Computed values

Ti4Hf4CN7 (space group No. 38), on the lattice of Ti4V4CN7 | GGA-PBEsol | mean NN distance 2.042 Å | mean bond length between the Hf site and its 6 nearest neighbours 2.096 Å
ordered MoS0.25Se1.75 (space group No. 6), -1% uniaxial strain along [100] | rVV10 (remark: doubtful) | CBM effective mass 0.60 m₀